{"formula": "K₂SrZn₂Se₃S", "sg": "Cm, No. 8", "xc": "HSE06", "remark": "doubtful: the cell and its end members may not have kept one structure", "energy of mixing from K2SrZn2S4 and K2SrZn2Se4 in the C2/m structure [meV/atom]": 7.639}